Calculated properties

Within PBE0-D3(BJ)//ωB97X-D3(BJ), the gas-phase ion-pair formation e⁻ + NbF4(NHMe) → NbF3(NHMe)⁺ + F⁻ + e⁻ (remark: not checked against measurements) is found to have a thermochemical threshold energy at 0 K of 9.13 eV. cubic Laves phase Al2Lu (Fd-3m) was studied in RPBE + Boltzmann transport (remark: the same calculation in r2SCAN missed its lab check), where its electron mean free path at 295 K, as ρλ over the phonon-limited resistivity equals 6.06 nm and its current-weighted electron mean free path at 295 K equals 7.05 nm. The (As$_{\mathrm{N}}$ + V$_{\mathrm{Ga}}$) complex in gallium nitride (charge -2, spin 1/2, about Cs symmetry, nucleus: Ga with 4 N at 1.87 to 1.97 Å, 3.38 Å from the atom with the most spin, mean of 2 alike) was studied in HSE06 (remark: the isotropic part lacks core polarization), where its isotropic ⁶⁹Ga hyperfine coupling a equals -19.9 MHz and its axial ⁶⁹Ga hyperfine coupling b (A∥ = a + 2b) equals -0.21 MHz. Within HISS, O interstitial defect in amorphous Ga$_2$O$_3$ (site that at defect charge 0 hosts a peroxo group, with two O–Ga bonds of 1.88 and 2.15 Å from one O and two of 1.98 and 2.08 Å from the other) (remark: a learned potential made the glass; not checked against measurements, and a related check on crystals missed; a single hole may be bound too weakly; one site in one model) is found to have an effective correlation energy U of -0.89 eV. Within LAK on r2SCAN geometries, a Zn atom (neighbours O at 1.88, 1.91 and 1.96 Å; nearest metal Zn at 2.99 Å; 2.03 Å from the defect) at an O vacancy (charge +1; the missing O was bonded to 1 Ga and 2 Zn; nearest metals Ga at 1.7 Å, Zn at 1.9 Å, Zn at 2.0 Å, Ga at 3.1 Å and Zn at 3.2 Å) in amorphous Ga-Zn oxide (Ga:Zn = 1:5) (remark: not checked against measurements; a learned potential made the glass; the isotropic part lacks core polarization; this form is never the stable one in HSE06) is found to have an isotropic ⁶⁷Zn hyperfine coupling of 1.6 MHz, a principal ⁶⁷Zn hyperfine value (smallest in size) of -1.8 MHz, a principal ⁶⁷Zn hyperfine value (middle in size) of -4.6 MHz and a principal ⁶⁷Zn hyperfine value (largest in size) of 11.1 MHz. In-site-doped In$_2$O$_3$ (Ia-3) with [Sn]/([Sn] + [In]) = 1.56% (4.8×10²⁰ cm⁻³) (neutral dopants periodically arranged on sites of symmetry -3 with 6-fold oxygen coordination, undoped lattice constants from r2SCAN, SOC omitted) was studied in TASK on r2SCAN geometries (remark: not checked against measurements; another form is close in energy, and other methods may prefer it), where its number of free electrons per dopant equals 1. Within scalar-relativistic r2SCAN, an isolated system of one neutral iron atom and one neutral tungsten atom (lowest electronic state found, unrestricted calculation) (remark: spin-contaminated, so the true ground state's may differ) is found to have a net number of unpaired spins (0.7 Å apart) of 2, a net number of unpaired spins (1.8 Å apart) of 2 and a net number of unpaired spins (2 Å apart) of 2. Within LAK on r2SCAN geometries, an O atom (bonded to 2 In and 2 Zn; 3.16 Å from the defect) at interstitial H (charge -1; as a hydroxyl; nearest metals In at 2.5 Å, Zn at 2.6 Å, In at 2.8 Å, Zn at 2.8 Å and Zn at 2.8 Å) in amorphous InGaZnO4 of low density (4.75 g/cm³) (remark: such values missed their lab check; a learned potential made the glass; metals trap two of the electrons, and in HSE06 such forms are almost never as stable as charge +1; includes a lasting rearrangement of the glass; the sign means little, as η is near 1) is found to have a quadrupole coupling C_Q of ¹⁷O of -1.52 MHz. Bi at the coincidence interface of Cu(111) with N-terminated WC-type TaN(0001) (one solute atom per 0.66 nm², matched at 4:3 surface cells, rotated by 30°, TaN strained by -0.6% and -0.6%) was studied in r2SCAN (remark: this method missed its lab check; an idealized interface, with no sites tried inside the TaN; the fracture surfaces are metastable), where its Rice-Wang change in the work of separation per solute atom (negative if embrittling) (solute on the Cu fracture surface) equals -2.93 eV and its change in the work of separation per area (solute on the Cu fracture surface) equals -0.71 J/m². An O atom (bonded to 4 In; 2.72 Å from the defect) at an O vacancy holding one H (charge +1; as H on metal; the missing O was bonded to 3 In; nearest metals In at 2.1 Å, In at 2.3 Å, In at 2.4 Å, In at 2.9 Å and Zn at 3.2 Å) in a-InGaZnO (In:Ga:Zn = 10:1:1) was studied in HSE06 on r2SCAN geometries (remark: such values missed their lab check; a learned potential made the glass), where its quadrupole coupling C_Q of ¹⁷O equals 4.67 MHz. Within r2SCAN+rVV10//rev-vdW-DF2, the reaction CH2CNCH* → CH2CNC* + H* on Ir(111) (remark: the same calculation in rev-vdW-DF2 missed its lab check) is found to have an activation barrier from the adsorbed reactant of 0.44 eV. polar orthorhombic (Pca21) ZrO2 with Sr on 6.25% of the cation sites and compensating vacancies on 3.12% of the O sites (stress-free, one quasi-random Zr30Sr2O62 cell, single domain, axis 1 the long one and 3 along the polarization as counted from fluorite) was studied in PBEsol (remark: not checked against measurements), where its piezoelectric constant d33 equals -2.6 pm/V, its piezoelectric constant d31 equals -0.6 pm/V, its piezoelectric constant d32 equals -4.9 pm/V, its piezoelectric constant d15 equals -4.2 pm/V, its piezoelectric constant d24 equals 7.9 pm/V and its piezoelectric constant d33,f of a clamped film (along c) equals -4.42 pm/V.